| Crystal | Symmetry | System | Theory | Remark | Result |
|---|---|---|---|---|---|
| TiO2(101) (I41/amd)/cubic CaF2(111) interface | - | - | r2SCAN+rVV10 | - | work of separation 0.656 J/m²; shortest nearest-neighbour distance across the interface 2.07 angstrom; interface dipole Δ 1.33 eV |
| BaTaO3 | Pm-3m | (210) surface | DFT (r2SCAN) | - | surface formation energy 1.32 J/m² |
| monolayer MoSe2 stacked on monolayer WTeSe | - | - | r2SCAN+rVV10 with HSE06 band edges | - | conduction band discontinuity ΔEc (positive if higher in MoSe2) 0.0892 eV |
| hexagonal TaGe2(0001)/cubic VH2(111) interface | - | - | r2SCAN+rVV10 | - | work of separation 2.79 J/m²; shortest nearest-neighbour distance across the interface 1.96 angstrom; ΔΦ (TaGe2 relative to VH2) 0.0586 eV |
| cubic Be2C(111)/cubic BP(111)B interface | - | - | r2SCAN+rVV10 | - | work of separation 2.40 J/m²; shortest nearest-neighbour distance across the interface 1.62 angstrom; interface dipole Δ -1.17 eV |
| orthorhombic BaI2(001)/hexagonal BaAl2O4(0001) | - | - | r2SCAN+rVV10 with HSE06 band edges | - | valence band discontinuity ΔEv (positive if higher in BaI2) 1.75 eV; conduction band discontinuity ΔEc (positive if higher in BaI2) 0.0142 eV |
| δ-MoN-structured MoN(10−11) with an Os(0001) overlayer | - | - | r2SCAN+rVV10 | - | work of separation 4.66 J/m²; work of adhesion Wad (at most 2γ_metal) 4.66 J/m²; contact angle θ 73.9 °; interfacial spacing d 1.94 angstrom |
| Im-3m Nb(110) on Pm-3m KTaO3(110) | - | - | r2SCAN+rVV10 with HSE06 band edges | this method failed a lab check: a barrier's change between two metals on one substrate | n-type barrier height -0.165 eV; p-type barrier height 3.60 eV |
| P-3m1 SnSe2(0001) on C2/c LaNbO4(22-1) | - | - | r2SCAN+rVV10 | - | work of separation 0.456 J/m²; shortest nearest-neighbour distance across the interface 2.62 angstrom; interface dipole Δ 0.0647 eV |
| IrO2(110)/monolayer ZrSe2 junction | - | - | r2SCAN+rVV10 with HSE06 band edges | this method failed a lab check: a barrier's change between two contacts, against spectra | n-type barrier height 0.674 eV; p-type barrier height 0.368 eV |
| monolayer WSi2N4 stacked on monolayer GaSe | - | - | r2SCAN+rVV10 | - | adhesion energy 16.1 meV/Å²; vdW gap width 3.43 angstrom; interface dipole Δ -0.109 eV |
| Ia-3 Lu2O3(100) on R-3m BaNiF6(10-10) | - | - | r2SCAN+rVV10 | - | work of separation 1.55 J/m²; shortest nearest-neighbour distance across the interface 2.11 angstrom; interface dipole Δ -1.70 eV |
| BaSnO3/PbZr0.75Sn0.25O3 heterojunction, pseudomorphic on BaSnO3(001) | - | - | a dielectric-dependent hybrid+SOC | - | valence band discontinuity ΔEv (positive if higher in BaSnO3) -1.18 eV; theoretical energy gap of BaSnO3 3.03 eV; theoretical energy gap of PbZr0.75Sn0.25O3 3.49 eV |
| cubic Ag(110)/cubic SiGe(110) interface | - | - | r2SCAN+rVV10 | - | shortest nearest-neighbour distance across the interface 2.47 angstrom; interface dipole Δ -0.693 eV |
| orthorhombic MoO3(100)/cubic PbS(100) interface | - | - | r2SCAN+rVV10 | - | work of separation 0.463 J/m²; shortest nearest-neighbour distance across the interface 2.62 angstrom; interface dipole Δ 2.41 eV |
| Fm-3m Au(100) on I4/m Ba2CaWO6(001) | - | - | r2SCAN+rVV10 | this method failed a lab check: work of separation | work of separation 0.975 J/m² |
| cubic CdTe(110)/rhombohedral NaInS2(10-14) | - | - | r2SCAN+rVV10 with HSE06 band edges | - | valence band discontinuity ΔEv (positive if higher in CdTe) 0.841 eV; conduction band discontinuity ΔEc (positive if higher in CdTe) -0.671 eV |
| cubic GaN(110)/cubic InAs(110) interface | - | - | r2SCAN+rVV10 | - | work of separation 1.21 J/m²; shortest nearest-neighbour distance across the interface 2.25 angstrom; interface dipole Δ 0.192 eV |
| Pnma GdAlO3(001) on F-43m SiC(110) | - | - | r2SCAN+rVV10 | - | work of separation 3.63 J/m²; shortest nearest-neighbour distance across the interface 1.66 angstrom; interface dipole Δ -2.23 eV |
| tetragonal Ta5Si3(110)/cubic Au(111) interface | - | - | r2SCAN+rVV10 | - | work of separation 3.57 J/m²; shortest nearest-neighbour distance across the interface 2.46 angstrom; ΔΦ (Ta5Si3 relative to Au) -1.05 eV |
| monolayer antimonene stacked on monolayer ZrNCl | - | - | r2SCAN+rVV10 with HSE06 band edges | - | conduction band discontinuity ΔEc (positive if higher in antimonene) 1.16 eV |
| cubic CaO(100)/cubic CaTe(100) interface | - | - | r2SCAN+rVV10 | - | work of separation 0.441 J/m²; shortest nearest-neighbour distance across the interface 2.32 angstrom; interface dipole Δ -1.42 eV |
| Amm2 BaTiO3(010) on I-42d CuInSe2(110) | - | - | r2SCAN+rVV10 | - | work of separation 1.05 J/m²; shortest nearest-neighbour distance across the interface 2.25 angstrom; interface dipole Δ -1.31 eV |
| P42/mnm MoO2(100) on R-3m RbNdO2(0001) | - | - | r2SCAN+rVV10 | - | shortest nearest-neighbour distance across the interface 2.79 angstrom; interface dipole Δ 4.29 eV |
| orthorhombic BaSiN2(010)/orthorhombic YScO3(100) interface | - | - | r2SCAN+rVV10 | - | work of separation 0.697 J/m²; shortest nearest-neighbour distance across the interface 2.62 angstrom; interface dipole Δ -1.68 eV |
| cubic NbC(100)/cubic MgO(100) interface | - | - | r2SCAN+rVV10 | this method failed a lab check: work of separation | work of separation 0.577 J/m² |
| a-SiO2/a-HfO2 interface with Lu–La oxide interlayer (cation ratio 75:25) | - | - | DFT (r2SCAN) | a learned potential made the glass | ΔVth -0.294 V; increase in total thickness (Δd) 2.60 angstrom |
| tetragonal V3B2(100)/hexagonal Pd2Si(10-10) interface | - | - | r2SCAN+rVV10 | - | work of separation 4.36 J/m²; shortest nearest-neighbour distance across the interface 2.06 angstrom; ΔΦ (V3B2 relative to Pd2Si) -1.09 eV |
| ZrCuSiP | No. 129 | - | DFT (r2SCAN) | - | ρ 5.83 g/cm³; energy relative to the most stable decomposition products 18 meV/atom; atomization energy per atom 5.20 eV per atom; density of states at the Fermi level 0.14 per eV per atom |
| Ti6Ga2O | Fm-3m | - | DFT (r2SCAN) | - | incompressibility 146 GPa |
| cubic Cu3TaSe4(110)/cubic Si(110) interface, lattice match 2 | - | - | r2SCAN+rVV10 | - | work of separation 1.08 J/m²; shortest nearest-neighbour distance across the interface 2.28 angstrom; interface dipole Δ -1.01 eV |
| In0.5625Al0.1875Ga0.25As0.0625P0.6875Sb0.25/InP heterojunction, pseudomorphic on InP(001) | - | - | HSE06+SOC | - | valence band discontinuity ΔEv (positive if higher in In0.5625Al0.1875Ga0.25As0.0625P0.6875Sb0.25) 0.377 eV; theoretical energy gap of In0.5625Al0.1875Ga0.25As0.0625P0.6875Sb0.25 1.20 eV; theoretical energy gap of InP 1.38 eV |